When the gas-phase reaction MoF5(SMe) → MoF5 + SMe is calculated with ωB97M-V//PBE0-D3(BJ) (remark: not checked against measurements; unsure, as CCSD(T) disagrees), the bond-breaking enthalpy at 298 K is 106.1 kJ/mol, the ΔG_rxn at 298 K and 1 bar is 52 kJ/mol, the ΔG_rxn at 500 K and 1 bar is 14 kJ/mol and the ΔG_rxn at 700 K and 1 bar is -22 kJ/mol. When a Ga atom (bonded to 4 O; 3.71 Å from the defect) at interstitial H (charge -1; as a hydroxyl; nearest metals In at 2.6 Å, Ga at 2.6 Å, In at 2.6 Å, Ga at 2.9 Å and Ga at 3.3 Å) in a-In–Ga–Zn–O with cation ratio In:Ga:Zn = 1:2:1 is calculated with HSE06 on r2SCAN geometries (remark: such values missed their lab check; a learned potential made the glass; metals trap two of the electrons, and in HSE06 such forms are almost never as stable as charge +1; includes a lasting rearrangement of the glass), the ⁷¹Ga quadrupole coupling constant (C_Q) is -17.3 MHz. We ran rev-vdW-DF2 with HSE06 band edges on the point defect K_i in C [Fd-3m, #227] (with the pure elements as reservoirs) (remark: a lower state may be missing; not converged with the cell's size; not checked against measurements) and found that its defect formation energy E^f for a mid-gap Fermi level is 27.17 eV and its favoured charge state with the Fermi energy at the middle of the band gap is 0.00 e. We ran ωB97M-V with measured sublimation enthalpies on the reaction Rh(C2H4)2(acac)(g) + 9/4 HCHO(g) → Rh(s) + 7/2 C2H4(g) + 17/4 CO(g) + 11/4 H2(g) (acac: acetylacetonate) (remark: this method missed its lab check) and found that its enthalpy of reaction at 298 K is 2.06 eV. We ran optB88-vdW//rev-vdW-DF2 on CH3O adsorbed on Si-terminated hexagonal MoSi2(10-11) (remark: the same calculation in rev-vdW-DF2 missed its lab check) and found that its formation energy (gas-phase references: CH4, H2O, H2) is -0.30 eV. When Al substituted at the Cu position in non-crystalline Cu50Ta50 (mean over sites) is calculated with PBEsol on r2SCAN geometries (remark: the same calculation in r2SCAN missed its lab check; a learned potential made the glass; only 2 sites gave a value; sites were chosen for an easy hop of the host's atom), the E_a(vacancy hop) − E_a(Cu self-hop), from barrier difference minus vacancy binding is -0.24 eV. When H migration by the interstitial mechanism in NbN [P-6m2] (no tunneling, in the fastest direction, along [001]) is calculated with r2SCAN + harmonic transition-state theory (remark: not checked against measurements), the base-10 logarithm of the diffusivity D (m²/s) at 100 °C is -24.0, the base-10 logarithm of the diffusivity D (m²/s) at 400 °C is -15.7, the base-10 logarithm of the diffusivity D (m²/s) at 800 °C is -11.7, the apparent activation energy of the diffusion coefficient at 400 °C is 1.40 eV and the log₁₀ of the diffusivity prefactor in m²/s at 400 °C is -5.2. We ran B2GP-PLYP-D3(BJ)//ωB97X-D3(BJ) on the gas-phase dissociative ionization e⁻ + ScCl3(NCMe) → ScCl3 + MeCN⁺ + 2 e⁻ (NCMe: acetonitrile) (remark: not checked against measurements) and found that its thermodynamic threshold energy at 0 K is 13.53 eV. We ran transition-state theory on rev-vdW-DF2//r2SCAN+rVV10 on the reaction O-H* + RuCpEt(CO)2 → O-Ru(C5H5)(CO)2* + C2H6 (RuCpEt(CO)2 = dicarbonyl(cyclopentadienyl)(ethyl)ruthenium) on β-Si3N4(0001) with 6.0 OH/nm² and 6.0 NH/nm² (1.50 nm² cell, gas at 10 Pa) (remark: this method missed its lab check on sticking probabilities; the slab has a lower form) and found that its log10 of the net rate per site in s⁻¹ at 150 °C, for this reaction in the absence of competing ones is -9.0, its log10 of the net rate per site in s⁻¹ at 250 °C, for this reaction in the absence of competing ones is -7.5, its log10 of the net rate per site in s⁻¹ at 350 °C, for this reaction in the absence of competing ones is -6.5 and its log10 of the net rate per site in s⁻¹ at 450 °C, for this reaction in the absence of competing ones is -5.7. We ran r2SCAN+rVV10 on a Zr atom (in C8H25N4Zr; bonded to 4 N, and to O of the surface) of reacted Zr(NMe2)4 (turned into C8H25N4Zr (with H from the slab, on O)) on (0001) surface of α-quartz (SiO2) with 9.7 geminal silanol groups per nm² (coverage 0.70 per nm²) (remark: other products may be lower) and found that its minimum Zr–N bond length is 2.02 Å, its longest Zr-N bond distance is 2.41 Å, its interatomic distance of the Zr-O bond (adsorbate to substrate) is 2.18 Å and its height h above the top non-H atom of the adsorbate-free slab is 2.5 Å. When the formation of Al(CH3CH(CH2)CH3)(Me-amd)* and CH3CH(CH2)CH3* from the surface-bound amidinate complex Al(CH3CH(CH2)CH3)2(Me-amd) on the Al/Rh-terminated (110) facet of RhAl (Me-amd: N,N'-dimethylacetamidinate) is calculated with rev-vdW-DF2 (remark: this method missed its lab check), the activation energy from the adsorbed reactant is 0.39 eV and the E_TS relative to the gas-phase reactant is -1.63 eV. We ran HSE06-D3(BJ)//r2SCAN+rVV10 on the reaction AlH2* + F* + SiH4(g) → AlH3* + SiH3F(g) at a top Al atom (originally bonded to 5 F) on α-AlF3(11-20) (1.39 nm² cell) (remark: not checked against measurements; a state may be metastable) and found that its ligand uptake energy (negative = exothermic) is 1.06 eV. We ran ωB97M-V//PBE0-D3(BJ) on the gas-phase reaction SiH3(NiPr2) + H2O → SiH3(OH) + HNiPr2 (remark: not checked against measurements; the barrier from the reactants' complex may be much higher) and found that its ΔH‡ (298 K), one step, relative to separated reactants is 68.6 kJ/mol, its one-step Gibbs activation energy at 298 K and 1 bar with respect to the free reactants is 119 kJ/mol, its one-step Gibbs activation energy at 500 K and 1 bar with respect to the free reactants is 154 kJ/mol and its one-step Gibbs activation energy at 700 K and 1 bar with respect to the free reactants is 188 kJ/mol. When an O atom (bonded to 1 Si at 1.67 Å and 2 Hf at 2.11 to 2.28 Å; bonded to the added Si; 2.0 Å into the monoclinic HfO2(010) from the electrode's outer plane) at Si on Ti's site (0.4 Å outside the electrode's outer plane) in a stack of stack of HfO2 (monoclinic, (010) orientation) between TiN(001) electrodes with its oxygen content raised by 3.7 atoms/nm² is calculated with PBEsol ΔSCF on r2SCAN geometries (remark: atoms' shifts narrowly missed their lab check; one small model of the interface; the oxide's binding energies are probably too high), the E_B(O 1s) relative to E_F, calibrated to one measured peak is 531.45 eV. We ran RPBE//rev-vdW-DF2 on the surface reaction RuCl2(CO)3(ads) + SiCl3(ads) → RuCl(CO)3(ads) + SiCl4(ads) on the Ru/Si-terminated (110) surface of CsCl-type RuSi (remark: this method puts whole depositions too far uphill) and found that its reaction energy relative to isolated adsorbed species, without coadsorbate interactions is 0.37 eV. We ran LAK on r2SCAN geometries on an In atom (neighbours O at 2.10, 2.13, 2.15, 2.18, 2.29 and 2.31 Å; nearest metal Zn at 3.10 Å; 4.4 Å from the defect) at an O vacancy holding one H (charge 0; as H on metal; the missing O was bonded to 1 In, 1 Ga and 1 Zn; nearest metals Ga at 1.6 Å, In at 1.8 Å, Ga at 2.6 Å, Ga at 3.5 Å and Ga at 3.6 Å) in amorphous-phase InGaZnO4 (remark: a learned potential made the glass; the structure isn't a minimum in HSE06; this form is never the stable one in HSE06) and found that its N_s↑ − N_s↓ in the atom's PAW sphere is 0.002 electrons, its on-site p spin magnetisation within the PAW radius is 0.000 electrons and its d-orbital spin population in the atom's PAW sphere is 0.001 electrons. We ran a collision-limit estimate on ωB97M-V//PBE0-D3(BJ) with Lindemann falloff on the gas-phase reaction Al(EtCp)I2 → Al(EtCp)I + I (remark: not checked against measurements) and found that its log10 of the upper limit to the rate constant in s⁻¹ at 300 °C in 100 Pa of N2 is -11.1. When the reaction SiOC(CH3)(CHC(CH3)(O))* → acac* + Si* on Si-terminated PtSi(011) (axes b < a < c) (acac: acetylacetonate) is calculated with RPBE//rev-vdW-DF2 (remark: not checked against measurements), the reaction energy relative to isolated adsorbed species, without coadsorbate interactions is 0.14 eV. When the gas-phase reaction [Zr(iPr)4]2 → 2 Zr(iPr)4 is calculated with ωB97M-V//PBE0-D3(BJ) (remark: not checked against measurements; the dimer is a loose pair), the enthalpy change of dissociation at 298 K is 34.3 kJ/mol, the ΔG_rxn at 298 K and 1 bar is -28 kJ/mol, the ΔG_rxn at 500 K and 1 bar is -73 kJ/mol and the ΔG_rxn at 700 K and 1 bar is -117 kJ/mol. When the gas-phase reaction Ni(Me-amd)2 → NiH(Me-amd) + CH3NC(CH3)NCH2 (Me-amd: N,N'-dimethylacetamidinate) is calculated with transition-state theory on r2SCAN-D4//ωB97M-V with Lindemann falloff (remark: the same calculation in ωB97M-V missed its lab check on main-group rates; the saddle lies below the separated products; a ground state's spin is unsure; a bond opens before this saddle, over an unknown barrier; the products need a change of spin), the log10 of the upper limit to the rate constant in s⁻¹ at 300 °C in 100 Pa of N2 is -4.3. When the point defect Ta_Ga in β-Ga2O3 [C2/m, #12] (octahedral Ga site, charge +2, no free-carrier scattering, 1e20 defects/cm³) is calculated with r2SCAN + T-matrix and Boltzmann transport (remark: this method missed its lab check on dopants that give free carriers; the defect's scattering is probably a little low; the longest shear waves are probably too slow), the mean inverse phonon lifetime at 1 THz from defect-induced force-constant changes alone is 0.54 ns⁻¹. We ran HSE06 on r2SCAN geometries on an O atom (bonded to 2 In and 1 Zn; 3.31 Å from the defect) at interstitial H (charge +1; as a hydroxyl; nearest metals In at 2.6 Å, In at 2.7 Å, In at 2.7 Å, Zn at 2.8 Å and Ga at 3.2 Å) in a-In–Ga–Zn–O with cation ratio In:Ga:Zn = 2:1:1 (remark: such values missed their lab check; a learned potential made the glass) and found that its nuclear quadrupole coupling constant C_Q of ¹⁷O is 4.50 MHz. We ran DFT-r2SCAN on near-interface Si dangling bond (back bonds: 2 N, 1 O) in Si4O5N2 on Si(001) (1.9 Å into the amorphous Si4O5N2 from interface 1, total charge 0, reaction: Si• + H2O → Si-OH + H) (remark: one path at one site in one model; an end point may not be fully relaxed; more than one step, with one saddle converged; the path dips below its start; only H's modes are counted; not checked against measurements) and found that its zero-point energy contribution to the forward reaction barrier for hydrogen (¹H) is -0.255 eV, its zero-point energy contribution to the forward reaction barrier for deuterium is -0.180 eV, its ΔE_ZPE,rev (H) is 0.034 eV, its ΔZPE‡_rev (D) is 0.024 eV, its ΔE_ZPE (reaction, H) is -0.289 eV and its ZPE correction to the reaction energy (D) is -0.204 eV. When a Ga atom (bonded to 4 O; 2.72 Å from the defect) at an O vacancy (charge +2; the missing O was bonded to 2 In, 1 Ga and 1 Zn; nearest metals Zn at 2.1 Å, In at 2.5 Å, In at 2.5 Å, Ga at 2.7 Å and In at 3.5 Å) in a-In–Ga–Zn–O with cation ratio In:Ga:Zn = 3:1:1 is calculated with DFT-r2SCAN (remark: not checked against measurements; a learned potential made the glass; includes a lasting rearrangement of the glass; without the cell's charged background, about 0.2 eV higher per unit of positive charge; with the core hole its sign may differ), the initial-state contribution to the Ga 1s binding energy shift from the average over Ga atoms in the defect-free film is -0.03 eV and the change in the atom's initial-state Ga 1s binding energy on introducing the defect is 0.10 eV. When the reaction HfCp(NMe2)3 → C11H22HfN3* + H* (by C-H scission; HfCp(NMe2)3 = (cyclopentadienyl)tris(dimethylamido)hafnium) at a full inhibitor layer of HCOOH (bound by HCOOH → CHO2* + ½ H2; 7.4 per nm²), less one molecule per cell, on clean W(110) (1.48 nm² cell, gas at 10 Pa) is calculated with transition-state theory on rev-vdW-DF2//r2SCAN+rVV10 (remark: not checked against measurements; a product has no bond to the surface, and might desorb; with estimated vibrations), the decadic logarithm of the reverse reaction rate constant, k in s⁻¹, at 250 °C is 10.9. We ran HSE06 (relaxed in HSE06) on an O vacancy in amorphous In2O3 (180-atom sample no. 7, Fermi level at the conduction band minimum, against ½O2) (remark: a learned potential made the glass; not checked against measurements; corrected for the glass's own relaxation) and found that its E_f + E_m (lowest formation energy, long-range migration barrier), q = +2 is 2.69 eV. When an N atom (in C6H16NSi; bonded to 2 C and Si, and to Si of the surface) of reacted SiH3(NiPr2) (split into C6H16NSi (on Si) and H (on Si)) on bare Si(100), with buckled dimers (p(2×2)) (coverage 0.85 per nm²) is calculated with r2SCAN on r2SCAN+rVV10 geometries (remark: other products may be lower), the atoms-in-molecules (AIM) charge on N in the ground state is -1.55 e, the QTAIM charge of N in the presence of the core hole, including the hole's charge is -1.36 e and the increase in the adsorbate's Bader electron population with the core hole (an overestimate of the charge transfer) is 0.42. We ran B2GP-PLYP-D3(BJ)//ωB97X-D3(BJ) on gaseous AlMe(iBu) (name: isobutyl(methyl)aluminium) and found that its IE_ad is 5.79 eV. When wurtzite GaN alloyed with Ca and Zr at 12.5% and 12.5% of the cation sites, respectively (stress-free, one quasi-random Ga36Ca6Zr6N48 cell) is calculated with DFT-HSE06 (remark: the same calculation in r2SCAN+rVV10 missed its lab check), the high-frequency dielectric constant perpendicular to the c axis is 5.42 and the ε_∞,∥ is 5.56. We ran r2SCAN on r2SCAN+rVV10 geometries on an N atom (bonded to 2 C and Si, and to Al of the surface; one of 2 alike) of intact adsorbed SiH(NMe2)3 on bare, unpassivated (0001) surface of the α polymorph of Al2O3 (coverage 0.73 per nm²) and found that its atoms-in-molecules (AIM) charge on N in the ground state is -1.56 e, its QTAIM charge of N in the presence of the core hole, including the hole's charge is -1.36 e, its increase in the adsorbate's Bader electron population with the core hole (an overestimate of the charge transfer) is 0.13 and its range of initial-state N 1s core-level shifts among like atoms (max − min) is 0.12 eV. When C_N at the 180° (21-30) domain wall in wurtzite AlN (an IDB* with a kink every 2½ cells, whose step moves those kinks, charge -1, one defect per 82 Å² of wall) is calculated with LDA on r2SCAN+rVV10 geometries (remark: not checked against measurements; uncorrected for its images' field, which can attract the wall), the ΔE‡ of the domain-wall step through the defect, easier direction is 0.825 eV, the activation energy for the domain wall to step through the defect (harder direction) is 0.825 eV, the E_a for domain-wall motion past the defect (overall, easy direction) is 1.039 eV and the maximum cumulative energy rise as the domain wall passes the defect, harder direction is 1.049 eV. We ran r2SCAN + T-matrix on the point defect Fe_Ge in zinc-blende Ge0.5Si0.5 (ordered model, charge -1, 1 unpaired electron) (remark: not checked against measurements; leaves out scattering by the defect's spin or reorientation; rough, as its electronic state depends on the k-points; the real, disordered material conducts heat much less well) and found that its frequency of resonant phonon scattering is 1.3 THz.